* tetragonal Ti₂Ni (I4/mmm, no. 139), (001) biaxial strain, ε = -1.2%: HISS (remark: without LO-TO splitting) top zone-centre optical mode 334 cm-1
* trigonal PbZrP₂O₈ (P3̄m1, no. 164): PBEsol (remark: without LO-TO splitting) top zone-centre optical mode 1156 cm-1
* tetragonal Mg₄IrCu (I422, no. 97), at p = 7.5 GPa: PET-OMAD-S (machine-learned potential) (remark: without LO-TO splitting) top zone-centre optical mode 340 cm-1
* RhNi2Zn3 (P4/mmm): HSE06 (remark: without LO-TO splitting) top zone-centre optical mode 234 cm-1
* CrCdAlF6 (P312): SevenNet-l3i5 (machine-learned potential) (remark: doubtful: it relaxed to a cell whose proportions differ from the given one's by over 8%; without LO-TO splitting) top zone-centre optical mode 529 cm-1
* Na3Li3TePo2 (Imm2), +0.75% uniaxial strain along [001]: PBEsol (remark: without LO-TO splitting) top zone-centre optical mode 257 cm-1
* orthorhombic IrAl₅ (Pmmm, no. 47), +2.4% biaxial strain in (010), no Poisson relaxation: PET-OMAD-S (machine-learned potential) (remark: without LO-TO splitting) top zone-centre optical mode 381 cm-1
* rhombohedral ordered KSn₀.₅Ge₀.₅Br₃ (R3, no. 146): r2SCAN (remark: doubtful: this method may have relaxed the cell to another structure than the given one; without LO-TO splitting) top zone-centre optical mode 200 cm-1
* tetragonal LaZn₄Si₃ (P4/mmm, no. 123): PET-OMat-S (machine-learned potential) (remark: without LO-TO splitting) top zone-centre optical mode 422 cm-1
* orthorhombic Ca₂MgPAs (Cmc2₁, no. 36): PBEsol (remark: without LO-TO splitting) top zone-centre optical mode 351 cm-1
* TaCuGe2 (P4/mmm): PBEsol (remark: without LO-TO splitting) top zone-centre optical mode 233 cm-1
* D019 WCo3 (P63/mmc), -3% uniaxial strain along [0001], other dimensions held: PBEsol (remark: without LO-TO splitting) top zone-centre optical mode 352 cm-1